CaHgI4 in #10 by r²SCAN+rVV10 → energy of formation -1.06 eV per atom
Y2.5Er2.5Si3 in P63/mcm, random alloy by r2SCAN → energy of formation -0.79 eV per atom
LaMn7O12 in #12 by r²SCAN+U → energy of formation -2.27 eV per atom
KV4O8 in #12 by r²SCAN+U → energy of formation -2.49 eV per atom
CdSnxSi1−xAs2 (x = 0.1) in #122, random solid solution by r²SCAN+rVV10 → energy of formation -0.18 eV per atom
Sr4Ir0.5Pd0.5O6 in #167, random solid solution by r2SCAN → energy of formation -2.47 eV per atom
CoxMn1−xSi (x = 0.25) in #198, random solid solution by r2SCAN → energy of formation -0.34 eV per atom
NiCoTe4 in #10 by r²SCAN+rVV10 → energy of formation -0.22 eV per atom
RuSi1−xAlx (x = 0.5) in #221, random solid solution by r2SCAN → energy of formation -0.76 eV per atom
Na2Sn2S3 in Cm by r²SCAN+rVV10 → energy of formation -0.89 eV per atom
CdSe1−xTex (x = 0.375) in #186, random solid solution by r²SCAN+rVV10 → energy of formation -0.64 eV per atom
Zr5C4N in #166 by r2SCAN → energy of formation -1.22 eV per atom